DFT results

Crystal, Method, Remark, Result
4H-SiC crystal grown at 1500 °C (anion share 1) with Al incorporated at 10^17.5 cm⁻³, HSE06 with charged-cell correction, -, acceptor level 0.213 eV
ZnTe doped to 10^17.5 cm⁻³ with arsenic and grown at 320 °C with the anion chemical potential a fraction 0 of the way from the anion-poor to the anion-rich limit, HSE (33% exact exchange) with PBEsol spin-orbit shift, -, acceptor level 0.0481 eV
Cu2O doped to 10^18.5 cm⁻³ with lithium and grown at 1100 °C with the anion chemical potential a fraction 0.3 of the way from the anion-poor to the anion-rich limit, our DFT code (r2SCAN), -, acceptor level 0.145 eV; log10 of the compensating charge per cm³ 17.31
SnSe doped to 10^18.3 cm⁻³ with sodium and grown at 300 °C with the anion chemical potential a fraction 1 of the way from the anion-poor to the anion-rich limit, HSE (33% exact exchange), -, acceptor level 0.00300 eV
"crystal of GaAs with zinc doping of 10^16.6 per cm³, thermally annealed at 450 °C following 600 °C growth at anion share 0.5 under hydrogen at 10^−1 bar", HSE (33% exact exchange) with PBEsol spin-orbit shift, -, acceptor level 0.0236 eV
"GeO2 grown in a hydrogen ambient (10^0 bar, 1300 °C, anion share 1) with Al at a doping level of 10^16.3 cm⁻³", VASP (PBEsol), "hydrogen from H2 or its compound with the anion, whichever gives it the lower chemical potential", acceptor level 0.112 eV
"Ge with 50% Si, doped with 10^19.6 cm⁻³ Ga, grown at 900 °C", "HSE (25% exact exchange in Si, 33% in Ge)", -, acceptor level 0.0306 eV
cubic AlN doped with magnesium to a concentration of 10^19 cm⁻³ and grown at 750 °C and anion share 1, VASP (PBEsol with hybrid band edges), -, acceptor level 0.444 eV
"BAs, doped with 10^18.78 cm⁻³ Be, grown at 900 °C with anion share 0.2", "HSE (25% exact exchange, 33% in cubic BN)", -, acceptor level 0.0488 eV
InSe doped to 10^17.5 cm⁻³ with cadmium and grown at 600 °C with the anion chemical potential a fraction 0 of the way from the anion-poor to the anion-rich limit, HSE06 defect energies, -, acceptor level 0.137 eV
"SnS, doped with 10^18.6 cm⁻³ Na, grown at 400 °C with anion share 1", HSE (33% exact exchange), -, acceptor level 0.00140 eV
"crystal of GaP with zinc doping of 10^17.6 per cm³, thermally annealed at 500 °C following 900 °C growth at anion share 0.3 under hydrogen at 10^−2 bar", HSE (33% exact exchange) with charged-cell correction, -, acceptor level 0.0474 eV
GaSb doped to 10^20.25 cm⁻³ with zinc and grown at 700 °C with the anion chemical potential a fraction 1 of the way from the anion-poor to the anion-rich limit, HSE (33% exact exchange) with Kumagai-Oba correction, -, acceptor level 0.0106 eV
"CuGaSe2, doped with 10^16 cm⁻³ Zn, grown at 950 °C with anion share 1 and copper share 1", our DFT code (r2SCAN), -, acceptor level 0.0408 eV
"CuI with 13% CuBr, doped with 10^15 cm⁻³ Li, grown at 350 °C with anion share 0.66", HSE (33% exact exchange) with PBEsol spin-orbit and vibrational edge shifts, -, acceptor level 0.161 eV
WSe2 doped to 10^20.6 cm⁻³ with niobium and grown at 1000 °C with the anion chemical potential a fraction 0.75 of the way from the anion-poor to the anion-rich limit, HSE06 with charged-cell correction, -, acceptor level 0.139 eV
"cubic GaN, doped with 10^15.7 cm⁻³ Mg, grown at 800 °C with anion share 1 and 10^0 bar of hydrogen, annealed at 800 °C", VASP (PBEsol with hybrid band edges), "hydrogen from H2 or its compound with the anion, whichever gives it the lower chemical potential", acceptor level 0.127 eV
"ZnO, doped with 10^18 cm⁻³ Li, grown at 1050 °C with anion share 1 and 10^0 bar of hydrogen, annealed at 1050 °C", VASP (PBEsol with hybrid band edges), "hydrogen from H2 or its compound with the anion, whichever gives it the lower chemical potential", acceptor level 0.400 eV
"WS2, doped with 10^19.8 cm⁻³ Nb, grown at 1100 °C with anion share 0.76", HSE06 with charged-cell correction, -, acceptor level 0.177 eV
"cubic GaN with 30% cubic AlN, doped with 10^16 cm⁻³ Mg, grown at 920 °C with anion share 1", VASP (PBEsol with hybrid band edges), -, acceptor level 0.222 eV
"GaAs, doped with 10^18.94 cm⁻³ Zn, grown at 600 °C with anion share 0.55", HSE (33% exact exchange) with PBEsol spin-orbit shift, -, acceptor level 0.0236 eV
"calcium-doped CuScO2 with a dopant concentration of 10^20.3 cm⁻³, grown at 1100 °C and a hydrogen partial pressure of 10^0 bar with anion and copper shares of 1 and 1 respectively", VASP (PBEsol with hybrid band edges), "hydrogen from H2 or its compound with the anion, whichever gives it the lower chemical potential", acceptor level 0.256 eV
"crystal of Ga2O3 with magnesium doping of 10^18 per cm³, thermally annealed at 950 °C following 950 °C growth at anion share 0.5 under hydrogen at 10^0 bar", our DFT code (r2SCAN), "hydrogen from H2 or its compound with the anion, whichever gives it the lower chemical potential", acceptor level 0.385 eV
AlSb doped to 10^20.4 cm⁻³ with beryllium and grown at 850 °C with the anion chemical potential a fraction 0.65 of the way from the anion-poor to the anion-rich limit, HSE (33% exact exchange) with PBEsol spin-orbit shift, -, acceptor level 0.0299 eV